DFT results

Calculations on a (100) slab of Ba1 In4 (about 7 Å thick) with PBE (remark: doubtful) yield a D(E) averaged from about 0.2 eV below to about 0.2 eV above E_F of 0.726 states/eV per atom.

Calculations on Al4 Rh1 Ru3 [Im-3m] with PBEsol yield a polycrystalline longitudinal elastic wave velocity v_l of 6.760 km s⁻¹, a polycrystalline shear wave velocity of 3.756 km s⁻¹ and an elastic-constant Debye temperature T_D of 527.6 K.

With PBE, we obtain for a (11-20)-oriented Ca1 Cu1 P1 surface [P63/mmc] (8.1 Å film) an E_vac − E_CBM of 2.95 eV.

Calculations on a (0 0 1)-oriented O6 Si2 Sn1 surface [C2/c] (10.2 Å film) with LDA (remark: doubtful: it includes the strain energy of another functional's geometry) yield an E_surf of 1.89 J m-2.

With r²SCAN, we obtain for Cr1 O4 Ti1 [Pmn21] (remark: doubtful: it includes the strain energy of another functional's geometry) an E_f of -2.67 eV per atom.

With PBE, we obtain for magnesium metagermanate ilmenite a max. Γ phonon freq. (computed cell) of 665.1 cm⁻¹.

Calculations on a (1 0 0)-oriented Al1 As1 Ga2 Sb2 surface [Imm2] (4.3 Å film) with PBE yield an E_vac − E_VBM of 4.91 eV.

Calculations on ordered Al0.5In0.5P0.5Sb0.5 [Pmm2] with PBEsol yield an a of 4.208 angstrom, a lattice parameter b of 4.277 angstrom and a length of lattice vector c of 5.997 angstrom.

With WC, we obtain for a (11-20)-oriented Au1 Ge1 Sc1 surface [P63mc] (6.5 Å film) (remark: doubtful: it includes the strain energy of another functional's geometry) an E_surf of 1.60 J m-2.

With vdW-DF-C09, we obtain for TaMoS4 [P-6m2] a D(E) averaged from about 0.4 eV below to about 0.4 eV above E_F of 0.334 states/eV per atom.

Calculations on ordered BaSe0.5S1.5 [P1] with MS2 (remark: doubtful: it includes the strain energy of another functional's geometry) yield an E_f of -1.59 eV per atom.

With HSE06, we obtain for a neutral selenium-on-platinum antisite in a sheet of Pt1 S1 Se2 Sn1 Te1 (36-atom cell) (remark: doubtful) an E_vac − E_CBM of 4.27 eV.